Simulation summary

| crystal | functional | remark | common logarithm of the doping limit per cubic centimetre |
|---|---|---|---|
| 10^19.45 cm⁻³ Ga-doped germanium grown at a temperature of 700 °C | VASP (PBEsol with hybrid band edges) | in holes, at the solubility limit | 20.49 |